Calculated properties

Calculations on the reaction Ru(PhEt)(chd)* → Ru(chd)* + PhEt* on Ru(0001) precovered with 7.5 O per nm² (1.59 nm² cell, PhEt: ethylbenzene, chd: 1,3-cyclohexadiene) with RPBE//rev-vdW-DF2 (remark: the clean surface's value is doubtful) yield an energy of the transition state less that on the clean surface, both relative to the gas of -0.77 eV.
With optB88-vdW//rev-vdW-DF2, we obtain for SiHCl3* → SiCl3* + H* on Ni/Si-terminated NiSi(111) with 1.9 Cp/nm² preadsorbed (1.54 nm² of surface per periodic cell) (remark: the same calculation in rev-vdW-DF2 missed its lab check on clean surfaces' barriers; the saddle is mainly another motion than the bond's breaking; the clean surface's cell may differ in width) an energy of the transition state less that on the clean surface, both relative to the gas of -0.26 eV.